DFT results

PBEsol predicts that non-crystalline Ta36Si24N40 (amorphized by a melt-quench cycle) (remark: a learned potential made the glass) has a density d of 9.63 g/cm^3.